compound; symmetry; system; functional; remark; result
ZrCrN2; P-6m2, hexagonal; -; PBE; -; average volume per atom 10 Å³/atom
Ca2WMoO8; C2, monoclinic; -1% biaxial strain in the (010) plane; PBE; -; "maximum first-shell bond length around oxygen 1.927 angstrom; (010) out-of-plane strain 1.540 %"
InScN2; P3m1; on the lattice of InGaN2; GW (G0W0 from PBE); -; computed minimum direct band gap 2.517 eV
Bi2AlFeO6; R3, rhombohedral; -; SevenNet-l3i5 (machine-learned potential); -; lowest Γ-point phonon frequency excluding acoustic modes (imaginary reported as negative) 81.84 1/cm
K2GeSnBr6; P4/m, tetragonal; at 4 GPa; PBE+D3; -; average volume per atom 30 Å³/atom
Ti2Pt2SiGe; P-4m2, tetragonal; -2.4% uniaxial strain along [100]; r2SCAN; -; average volume per atom 17 Å³/atom
MgCr2Nb2O9; Cmc21; -; PBE+U; -; net magnetization 0.4 μB/atom
Pb2TiNbO6; P4/mmm, tetragonal; -; SCAN; -; electronic DOS in a window of about ±0.2 eV centered on the Fermi energy 0.250 states/eV per atom
GaSBr; Pmmn, orthorhombic; -; r2SCAN; -; computed bandgap 1.8 eV
Pd6Ge2Si; P-62m, hexagonal; +1.2% biaxial strain in the (0001) plane; PBEsol; -; electronic DOS in a window of about ±0.2 eV centered on the Fermi energy 0.257 states/eV per atom
W2Ag; Fmmm; -; PBE; -; "cell length a 3.196 angstrom; length of lattice vector b 4.424 angstrom; cell parameter along the c axis 14.09 angstrom; mass per unit volume 15.86 g/cm^3; average nearest-neighbor distance ⟨dNN⟩ 2.725 angstrom; minimum first-shell distance around W 2.723 angstrom"
W3MoTe8; P-6m2, hexagonal; -; HSE06@PBE; -; computed minimum direct band gap 1.438 eV
SnGeBi4Te8; -; sheet; PBEsol; doubtful; EA 4.9 eV
GeSi2O6; C2, monoclinic; -2% uniaxial strain along [100]; PBE; -; "maximum first-shell bond length around oxygen 1.769 angstrom; average strain perpendicular to the loading direction 0.363 %"
PtAu; Pm-3m, cubic; -; PBEsol; -; E_f 0.1 eV/atom
VPtS2Se2; Pm, monoclinic; -; PBE; -; maximum local spin moment 1.327 μB
InGa2AlO6; R3, rhombohedral; +0.5% uniaxial strain along [1-100]; PBEsol; -; average volume per atom 10 Å³/atom
TiCrN2; R-3m; -; PBEsol; -; net magnetization 0.5 μB/atom
MoSeTe; P63mc, hexagonal; +1.6% biaxial strain in the (0001) plane; PET-OMat-S+D3(BJ) (machine-learned potential); -; "strain energy per atom 6.352 meV atom⁻¹; mean in-plane normal stress in the tension-positive convention 2.840 GPa"
Ga2AlN2Sb; P3m1, trigonal; -; PBEsol; -; "mass per unit volume 5.577 g/cm^3; average nearest-neighbor distance ⟨dNN⟩ 2.065 angstrom; cell length a 3.129 angstrom; cell parameter along the c axis 22.21 angstrom; Sb-site bond length averaged over the 4 nearest neighbours 3.034 angstrom"
RuNiGaAl; P4mm, tetragonal; -3% biaxial strain in the (001) plane; r2SCAN; -; "electronic DOS in a window of about ±0.2 eV centered on the Fermi energy 0.341 states/eV per atom; mean Fermi velocity ⟨vF⟩ 5.497 10⁵ m/s"
NiAl2; Immm; -; r2SCAN; -; average volume per atom 13 Å³/atom
monoclinic LiYO2; -; +1.2% biaxial strain in the (001) plane; GLLB-SC; doubtful; hole effective mass (harmonic mean over directions) 1.679 m₀
K2NaCl3; I4/mmm, tetragonal; -3% biaxial strain in the (001) plane; PET-MAD-S 1.6 (machine-learned potential); -; "strain energy per atom 9.775 meV atom⁻¹; mean in-plane normal stress in the tension-positive convention -2.021 GPa"
Pt2GeSi; P4/mmm, tetragonal; at 4 GPa; PBE; doubtful; "cell parameter along the c axis 6.841 angstrom; maximum first-shell bond length around platinum 2.998 angstrom"
Sr2HfSnO6; I4/m; -; HSE06@PBE; -; computed bandgap 6.0 eV
TaNb2WO8; Cmm2, orthorhombic; -; PET-OMAD-S (machine-learned potential); -; lowest Γ-point phonon frequency excluding acoustic modes (imaginary reported as negative) 98.66 1/cm
AgAuB2C2; P-3m1, trigonal; -1% biaxial strain in the (0001) plane; rev-vdW-DF2; -; "electronic DOS in a window of about ±0.2 eV centered on the Fermi energy 0.242 states/eV per atom; strain energy per atom 4.480 meV atom⁻¹; mean in-plane normal stress in the tension-positive convention -6.581 GPa"
Mg2SnSiN4; I-4, tetragonal; -; WC; doubtful: it includes the strain energy of another functional's geometry; E_f -0.8 eV/atom
MgCr4S8; R3m, rhombohedral; +4.5% uniaxial strain along [11-20], other dimensions held; PBE; -; "electronic DOS in a window of about ±0.4 eV centered on the Fermi energy 0.409 states/eV per atom; spin polarization near the Fermi level 88.60 %; maximum local spin moment 2.827 μB; strain energy per atom 10.36 meV atom⁻¹; uniaxial stress (tension positive) 3.838 GPa"
1T-SnSe2; P-3m1, trigonal; -0.75% uniaxial strain along [1-100]; PET-OMat-S+D3(BJ) (machine-learned potential); without LO-TO splitting; highest phonon wavenumber at q = 0 (without LO–TO splitting) 248 1/cm
BaSr2Sn3O9; P4/mmm, tetragonal; -; r2SCAN+rVV10; -; average electron effective mass 0.22 m₀